Q: What does PBE give for Hf3ZrN4 in R-3m?
A: The lattice constant a is 3.218 Å, the c lattice constant is 31.64 Å, the density ρ is 11.99 g/cm³, the average distance from each atom to its closest neighbor is 2.265 Å and the minimum interatomic distance is 2.246 Å.

Task: estimate the LDA result for a Zn-for-Li substitution (Zn_Li) in ilmenite-type lithium metaarsenate in No. 148 (25% Zn).
Answer: lattice constant a 4.914 Å, c lattice constant 13.89 Å, mean distance between the dopant and its 3 nearest neighbours 2.010 Å and relative change in mean atomic volume 4.672 %

Q: What does PBEsol give for a F-for-O substitution (F_O) (next to 2 Ru and 1 W) in orthorhombic O5RuW in No. 38 (10% F)?
A: The lattice constant a is 3.731 Å, the b-axis lattice constant is 3.929 Å, the c lattice constant is 12.41 Å, the mean distance between the dopant and its 3 nearest neighbours is 2.133 Å and the relative change in mean atomic volume is 1.502 %.

Task: estimate the PBEsol result for a B-for-C substitution (B_C) (next to 2 Hf and 4 Ta) in orthorhombic C5Hf3Ta2 in No. 71 (10% B).
Answer: lattice constant a 3.219 Å, b-axis lattice constant 4.557 Å, c lattice constant 16.11 Å, mean distance between the dopant and its 6 nearest neighbours 2.292 Å and relative change in mean atomic volume 0.868 %